Simulation summary

- shorted MFM stack of RuAl(110)/o-Hf0.5Zr0.5O2(001) (Pca21)/RuAl(110), 8 cation planes thick, ordered alloy, CsCl-type RuAl strained to fit the film, abrupt single-domain model, polarization counted from cubic fluorite, with 1/2 H added for each outermost cation at its top interface, polarized away from the top interface, planes counted from the interface that the polarization points away from: r²SCAN+rVV10 (remark: not checked against measurements) out-of-plane polar cation–anion displacement δz in cation plane 2 0.28 Å, out-of-plane polar cation–anion displacement δz in cation plane 3 0.30 Å, out-of-plane polar cation–anion displacement δz in cation plane 4 0.30 Å, out-of-plane polar cation–anion displacement δz in cation plane 5 0.30 Å, out-of-plane polar cation–anion displacement δz in cation plane 6 0.30 Å, out-of-plane polar cation–anion displacement δz in cation plane 7 0.31 Å
- W/o-HfO2/W stack in short circuit ((001)-oriented Pca2_1 film, (110)-oriented metal), 8 cation planes thick, bcc W strained to fit the film, abrupt single-domain model, polarization counted from cubic fluorite, with 1/2 O added for each outermost cation at its top interface, polarized toward the top interface, planes counted from the interface that the polarization points away from: r²SCAN+rVV10 (remark: not checked against measurements) out-of-plane polar cation–anion displacement δz in cation plane 2 0.28 Å, out-of-plane polar cation–anion displacement δz in cation plane 3 0.30 Å, out-of-plane polar cation–anion displacement δz in cation plane 4 0.30 Å, out-of-plane polar cation–anion displacement δz in cation plane 5 0.30 Å, out-of-plane polar cation–anion displacement δz in cation plane 6 0.30 Å, out-of-plane polar cation–anion displacement δz in cation plane 7 0.30 Å